Simulation summary

MgLa$_{3}$Al$_{2}$ in #164; PET-OMat-S (machine-learned potential); incompressibility: 42 GPa
Ga$_{6}$N$_{2}$As$_{3}$Sb in #25; DFT (PBEsol); incompressibility: 83 GPa
NiCu4Ag2Zn in P4/mmm; MACE-MPA-0 (machine-learned potential); incompressibility: 114 GPa
chalcopyrite ZnGeSb$_{2}$ in #122; PET-OMat-S (machine-learned potential); incompressibility: 43 GPa
Ca$_{2}$RuH$_{6}$ in #225; WC; incompressibility: 60 GPa
ZrS2Br2 in C2/m; rVV10; incompressibility: 24 GPa
Al$_{5}$Sb$_{3}$Se$_{3}$ in #25; PET-OMAD-S+D3(BJ) (machine-learned potential); incompressibility: 37 GPa
Bi$_{3}$Sb$_{3}$Se$_{4}$S$_{2}$Te$_{3}$ in #1; PET-OMat-S+D3(BJ) (machine-learned potential); incompressibility: 34 GPa
In$_{6}$P$_{4}$SbAs in #21; SevenNet-0 (machine-learned potential); incompressibility: 48 GPa
Ir$_{5}$Co in #189; MACE-MPA-0 (machine-learned potential) (remark: not the ground state); incompressibility: 344 GPa
KNaLiRhH$_{6}$ in #216; hybrid DFT (HSE06); incompressibility: 37 GPa
ZnCu3S4 in P-43m; DFT (PBEsol); incompressibility: 91 GPa